Computed values

Task: estimate the r2SCAN meta-GGA result for the hexagonal GaCo3Ge2(11-21) surface in #191.
Answer: specific surface energy 1.8 J m-2

Q: What does r2SCAN meta-GGA give for the orthorhombic Ga2Zn3Ca3(021) surface in #63?
A: The specific surface energy is 0.8 J m-2.

Task: estimate the r2SCAN meta-GGA result for the monoclinic nitronium tetranitratoaurate(111) surface in #14.
Answer: specific surface energy 0.1 J m-2

Task: estimate the r2SCAN meta-GGA result for the orthorhombic Mo3W2Si3(310) surface in #72.
Answer: specific surface energy 2.7 J m-2

Q: What does r2SCAN meta-GGA give for the cubic NiBiSe(110) surface in #198?
A: The specific surface energy is 0.6 J m-2.

Task: estimate the r2SCAN meta-GGA result for the orthorhombic CdNi2Sc6(110) surface in #71 (no spin).
Answer: specific surface energy 1.3 J m-2

Q: What does r2SCAN meta-GGA give for the orthorhombic HgCa3O4(011) surface in #59 (remark: perhaps lowered by a distortion)?
A: The specific surface energy is 0.5 J m-2.

Q: What does r2SCAN+rVV10 give for the (321) surface of Hf2Si in I4/mcm?
A: The specific surface energy is 2.7 J m-2.